Simulation summary

Task: estimate the DFT (PBEsol) result for D022 NbAl3 (I4/mmm).
Answer: ΔHf -0.43 eV per atom

Task: estimate the DFT (PBEsol) result for RhCo (Pm-3m) (remark: doubtful: it includes the strain energy of another functional's geometry).
Answer: relative energy E_rel (reference: P-6m2 structure) 154.1 meV atom⁻¹

Task: estimate the rev-vdW-DF2 result for Fe2CoPd2Ni3 (C2/m) ((010) in-plane biaxial strain of +1.6%).
Answer: total magnetic moment per atom 1.24 μB per atom

Q: What does DFT (PBEsol) give for RuNb3O8 (Immm)?
A: The ΔHf is -2.36 eV per atom.